DFT results

formula & space group & functional & remark & E$_f$ [eV atom⁻¹] \\
\hline
NdRu2Ge2 & No. 139 & DFT-HSE06 & doubtful: it includes the strain energy of another functional's geometry & -0.82 \\
ordered Cu$_2$CdSiTe$_{2.5}$S$_{1.5}$ & P1 & SevenNet-l3i5+D3(BJ) (machine-learned potential) & - & -0.25 \\
Sn6Te2Se3 & C2 & DFT-r2SCAN & - & -0.19 \\
WMoGeSi3 & Cmcm & DFT-r2SCAN & - & -0.27 \\